[HSE06@PBE] monoclinic HfLi₂O₃ (space group C2/m): calculated band gap = 5.93 eV